Calculations on LuAlO₃ (lutetium orthoaluminate) (space group R32) with LDA yield a formation energy of -3.55 eV atom⁻¹.
With LDA, we obtain for Ni₂PtZrSi₄ (space group Pm) a near-Fermi-level density of states (DOS, window half-width ≈ 0.2 eV) of 0.383 states/eV per atom.
Calculations on beta-quartz germanium oxide (space group P6₂22) (P = 6 GPa) with PBE yield a lattice parameter a of 5.242 Å and a density ρ of 3.677 g cm⁻³. In experiments on GeO2 (phase not stated) at ambient pressure, the density is 4.228 g/cm³ (given as specific gravity).
With PBE, we obtain for AlZr (space group Pm3̄m) a V/N of 19.4 Å³ per atom.